DFT results

PtRuU₄ [P1, triclinic] by r²SCAN -> electric field gradient V_zz at Ru 7.70 ×10²¹ V/m², (V_xx − V_yy)/V_zz at the Ru site 0.83, absolute value of the nuclear quadrupole coupling constant of ruthenium 85.6 MHz, highest-frequency Ru NQR line 23.3 MHz
Pd₂MgLa [Pmmn, orthorhombic] by r²SCAN -> hyperbolic bandwidth 0.22 eV, mean imaginary dielectric constant ε₂ due to interband transitions at wavelengths of 800 to 2500 nm 34
Ga₄Ag₄Y₃ [Immm, orthorhombic] by r²SCAN -> L* value 74, a* value 5, yellowness (b*) 7, C*_ab 9
YCeLi₂Te₄ [P2/m, monoclinic] by r2SCAN+rVV10 -> effective mass m_n* for electrons 6° away from the c axis 0.48 m₀, m_e*[010] 0.52 m₀, m_e* at 6° from the (100) plane normal 0.58 m₀
HfCoIn [P-62m] by r²SCAN -> electric field gradient V_zz at Hf 9.52 ×10²¹ V/m², (V_xx − V_yy)/V_zz at the Hf site 0.46, absolute value of the nuclear quadrupole coupling constant of hafnium 776 MHz, highest-frequency Hf NQR line 163 MHz, electric field gradient V_zz at In 7.37 ×10²¹ V/m², (V_xx − V_yy)/V_zz at the In site 0.21
Ti4AuInN2 [P-6m2] by r²SCAN -> mean imaginary dielectric constant ε₂ due to interband transitions at wavelengths of 800 to 2500 nm 40
SnRhSc₂ [P4/mmm, tetragonal] by r²SCAN -> electric field gradient V_zz at Sc -0.14 ×10²¹ V/m², (V_xx − V_yy)/V_zz at the Sc site 0.00, absolute value of the nuclear quadrupole coupling constant of scandium 0.758 MHz, highest-frequency Sc NQR line 0.162 MHz, electric field gradient V_zz at Rh 2.09 ×10²¹ V/m², (V_xx − V_yy)/V_zz at the Rh site 0.00
ZrTi2Ni2 [P4/mbm] by r²SCAN -> Im ε_inter at ħω = 3 eV 19, Im ε_inter at ħω = 5 eV 8.3